First-principles data

ScGaO₃(101̄0) surface in P6₃cm, O termination above ScGaO, O and ScGaO₃ by r2SCAN meta-GGA => occupied surface-state energy referenced to the valence band top 0.18 eV, isotropic surface stress f (tensile positive) 1.6 N/m
GaPO₄(011) surface in C222₁, 2 O termination above O by r2SCAN meta-GGA => occupied surface-state energy referenced to the valence band top 1.24 eV, empty surface state depth below EC 0.12 eV, isotropic surface stress f (tensile positive) 0.5 N/m
LuTaO₄(112) surface in I4₁/a, O termination above 2 O, O and Lu₂Ta₂ by r2SCAN meta-GGA => occupied surface-state energy referenced to the valence band top 0.41 eV, empty surface state depth below EC 0.13 eV, isotropic surface stress f (tensile positive) 4.4 N/m
Rb₃V₂Br₉(101̄1) surface in P6₃/mmc, Br termination above Rb by r²SCAN+U+rVV10 => occupied surface-state energy referenced to the valence band top 0.13 eV, isotropic surface stress f (tensile positive) -0.1 N/m
K2Te3 in Pnma, (100) surface, ending in Te over K2Te by r²SCAN+rVV10 => occupied surface-state energy referenced to the valence band top 0.20 eV, isotropic surface stress f (tensile positive) 0.0 N/m
SrB4S7 in Pmn21, (110) surface, ending in B over S by r2SCAN meta-GGA => occupied surface-state energy referenced to the valence band top 0.55 eV, empty surface state depth below EC 1.29 eV, isotropic surface stress f (tensile positive) 0.4 N/m
MgS₂O₇(011̄) surface in P1̄, O termination above S and O by r2SCAN meta-GGA => occupied surface-state energy referenced to the valence band top 0.95 eV, isotropic surface stress f (tensile positive) 0.5 N/m
pseudobrookite Fe₂TiO₅(100) surface, a half-occupied layer of Fe₂TiO₅ termination above Fe₂TiO₅ by r²SCAN+U => occupied surface-state energy referenced to the valence band top 0.14 eV, empty surface state depth below EC 0.22 eV, isotropic surface stress f (tensile positive) 2.3 N/m
AgSc(SO₄)₂(110) surface in C2/m, O termination above S and O by r2SCAN meta-GGA => occupied surface-state energy referenced to the valence band top 0.42 eV, isotropic surface stress f (tensile positive) 0.1 N/m
LaP₃O₉(010) surface in C222₁, 2 O termination above 2 P by r2SCAN meta-GGA => occupied surface-state energy referenced to the valence band top 1.27 eV, empty surface state depth below EC 0.12 eV, isotropic surface stress f (tensile positive) 1.4 N/m
SrMgSbF(101) surface in P4/nmm, Sb termination above MgF by r2SCAN meta-GGA => occupied surface-state energy referenced to the valence band top 0.50 eV, isotropic surface stress f (tensile positive) 0.3 N/m
Ba3NbP3O in Pnma, (010) surface, ending in Ba over P by r²SCAN+rVV10 => occupied surface-state energy referenced to the valence band top 0.12 eV, isotropic surface stress f (tensile positive) 0.6 N/m
HgP₂(010) surface in Pna2₁, P termination above Hg by r2SCAN meta-GGA => occupied surface-state energy referenced to the valence band top 0.17 eV, empty surface state depth below EC 0.98 eV, isotropic surface stress f (tensile positive) -0.2 N/m
Tutton salt K₂Ni(SO₄)₂·6H₂O(001) surface, H termination above a half-occupied layer of H, OH, 2 O, KH and SO₂H by r²SCAN+U => occupied surface-state energy referenced to the valence band top 0.72 eV, empty surface state depth below EC 0.40 eV, isotropic surface stress f (tensile positive) 0.1 N/m
CaSnO3 in Pnma, (100) surface, ending in 2 O over Ca by r2SCAN meta-GGA => occupied surface-state energy referenced to the valence band top 0.75 eV, empty surface state depth below EC 0.27 eV, isotropic surface stress f (tensile positive) 0.5 N/m
Zn₂Si₂AsP₃(100) surface in C2, a half-occupied layer of P termination above ZnSi by r2SCAN meta-GGA => occupied surface-state energy referenced to the valence band top 0.12 eV, empty surface state depth below EC 0.49 eV, isotropic surface stress f (tensile positive) 1.2 N/m
HfZrO4 in I41/a, (114) surface, ending in half a plane of O over half a plane of O and HfZr by r2SCAN meta-GGA => occupied surface-state energy referenced to the valence band top 1.06 eV, isotropic surface stress f (tensile positive) 4.2 N/m
Cs₃SmP₂S₈(001) surface in P2₁/c, Cs termination above S by r²SCAN+rVV10 (remark: 4f levels left out) => occupied surface-state energy referenced to the valence band top 0.10 eV, isotropic surface stress f (tensile positive) 0.1 N/m
tetragonal LaOF(101) surface, OF termination above La by r2SCAN meta-GGA => occupied surface-state energy referenced to the valence band top 0.18 eV, isotropic surface stress f (tensile positive) 1.7 N/m
ScF3 in Pm-3m, (110) surface, ending in half a plane of F over ScF by r2SCAN meta-GGA => occupied surface-state energy referenced to the valence band top 1.14 eV, isotropic surface stress f (tensile positive) -0.7 N/m
layered perovskite Ca₂Nb₂O₇(101̄) surface in P2₁, O termination above O and Ca by r2SCAN meta-GGA => occupied surface-state energy referenced to the valence band top 0.25 eV, isotropic surface stress f (tensile positive) 0.0 N/m
LiSrBO₃(101̄) surface in P2₁/c, LiO termination above O by r2SCAN meta-GGA => occupied surface-state energy referenced to the valence band top 0.18 eV, empty surface state depth below EC 0.69 eV, isotropic surface stress f (tensile positive) 0.2 N/m
Na2LiAlF6 in P21/c, (001) surface, ending in half a plane of Na over F by r2SCAN meta-GGA => occupied surface-state energy referenced to the valence band top 0.35 eV, isotropic surface stress f (tensile positive) 0.6 N/m
Ca₂Mn₃O₈(311̄) surface in C2/m, 2 O termination above Mn by r²SCAN+U => occupied surface-state energy referenced to the valence band top 0.55 eV, empty surface state depth below EC 0.11 eV, isotropic surface stress f (tensile positive) 0.9 N/m